crystal	space group	case	functional	remark	result
cubic BiCdCaNa	F-43m	-	DFT-HSE06	-	unit cell dimension a 7.725 Å; density 5.539 g/cm³; nearest-neighbor distance averaged over all atoms 3.345 Å
tetragonal MgK2GeS4	I-42m	-	DFT-r2SCAN	-	unit cell dimension a 7.740 Å; c 6.397 Å; density 2.630 g/cm³; nearest-neighbor distance averaged over all atoms 2.509 Å
rhombohedral TiAg2Cl6	R-3	-	PBEsol+DMFT	-	largest paramagnetic-state d-shell local moment at long times 0.000 Bohr magnetons; largest instantaneous d-shell magnetic moment 1.296 Bohr magnetons
HfTa5N6	P-6m2	on the lattice of HfZr5N6	HISS	-	calculated band gap 0.00 eV
trigonal InNaGeF6	P312	at the lattice parameters of NaInSnF6	DFT-r2SCAN	-	nearest-neighbor distance averaged over all atoms 1.991 Å; avg. NN distance at the Ge site (6 neighbors) 1.814 Å
cubic Ag7Ni	Fm-3m	-	DFT-r2SCAN	-	bulk resistivity at room temperature 3.1 μΩ cm
trigonal Y2Cs2S3Te	P3m1	-4.5% equibiaxial strain in (0001)	DFT-r2SCAN	without LO-TO splitting	highest-frequency Γ mode without LO–TO splitting 315 1/cm
monoclinic Cs4HFBr2	P2/m	-	SevenNet-0 (machine-learned potential)	-	volume per atom 41.2 A^3/atom
tetragonal ZnAgTi2	I4/mmm	-	DFT-PBEsol	-	ΔE_f -0.07 eV atom⁻¹
full-Heusler Co2TiSi	-	-	DFT-PBEsol	-	volume per atom 11.5 A^3/atom
tetragonal RhTiSc	P4/nmm	-	DFT-PBEsol	without LO-TO splitting	highest-frequency Γ mode without LO–TO splitting 309 1/cm
orthorhombic MgCu2GeS2Te2	Fmm2	-	DFT-HSE06	doubtful	harmonic average of the effective mass of holes over crystal directions 0.442 m_0